Computed values

* FeZn3 (space group R-3m): r2SCAN bulk modulus B 117 GPa
* SrPb2Sn2 (space group Cmcm): r2SCAN bulk modulus B 41 GPa